{"compound": "Al(C2H5)3 adsorbed on Al-terminated θ-CuAl2(001) precovered with 3.3 (Cp) per nm²", "system": "surface cell area 1.83 nm²", "method": "RPBE//rev-vdW-DF2", "remark": "a rough estimate, and no saddle; the path's top lies elsewhere", "penetration energy of the molecule through the preadsorbed layer vs. gas phase [eV]": 3.72}
{"compound": "SiH3N(CH3)2/N(CH3)2-covered δ-Ni2Si(100) (b < a < c, Ni-terminated, 3.8 N(CH3)2/nm²)", "system": "surface cell area 1.05 nm²", "method": "r2SCAN+rVV10//rev-vdW-DF2", "remark": "a rough estimate, and no saddle; the path's top lies elsewhere", "penetration energy of the molecule through the preadsorbed layer vs. gas phase [eV]": 0.12}